Simulation summary

According to DFT (PBEsol), Ca2TiReO6 [Fm-3m] has a ΔEf of -2.64 eV atom⁻¹. According to SCAN, VW2MoSi8 [P2/m] (remark: doubtful: it includes the strain energy of another functional's geometry) has a ΔEf of -0.35 eV atom⁻¹. In the lab, SrHfO3 (monoclinic) shows a formation enthalpy of -1827 kJ/mol, or -3.787 eV/atom. According to DFT (r2SCAN), tetragonal SrHfO3 (remark: doubtful: it includes the strain energy of another functional's geometry) has a ΔEf of -3.74 eV atom⁻¹. Experimentally, Na2SnO3 (phase not stated) has a formation enthalpy of -276 kcal/mol, or -1.99 eV/atom (298 K). At the DFT (PBEsol) level, Na2SnO3 [Cmcm] shows a ΔEf of -1.66 eV atom⁻¹. According to PET-MAD-S 1.6 (machine-learned potential), PbHgSe2 [P3m1] has a ΔEf of -0.34 eV atom⁻¹. At the DFT (r2SCAN) level, GaAl3As3Sb [R3m] shows a ΔEf of -0.46 eV atom⁻¹. According to DFT (PBE), AlTaO4 [P-1] (P-1-type order, 71% pairs of dissimilar atoms) has a ΔEf of -2.94 eV atom⁻¹. According to SevenNet-l3i5 (machine-learned potential), YCuOS [P-6m2] has a ΔEf of -1.53 eV atom⁻¹. According to PET-MAD-S 1.6 (machine-learned potential), HfTaC2 [P2/m] (ordered P2/m structure) has a ΔEf of -0.95 eV atom⁻¹. At the DFT (PBEsol) level, ZnSnO3 [Cm] (remark: doubtful: it includes the strain energy of another functional's geometry) shows a ΔEf of -1.29 eV atom⁻¹. At the AM05 level, RhNiCu [I4mm] shows a ΔEf of 0.10 eV atom⁻¹. According to DFT (r2SCAN), Sr2ZrTiO6 [I4/m] (remark: doubtful: it includes the strain energy of another functional's geometry) has a ΔEf of -3.55 eV atom⁻¹.